hydroxylated (-111) surface of monoclinic HfO2 with terminal and bridging OH coverages of 2.3 and 2.3 nm⁻², respectively, reaction Mo(CO)6 → Mo(CO)5* + CO, 1.31 nm² cell
functional: r2SCAN+rVV10
remark: this method missed its lab check on barriers
barrier height measured from the adsorbed state: 1.28 eV
ETS relative to the separated reactants: 0.34 eV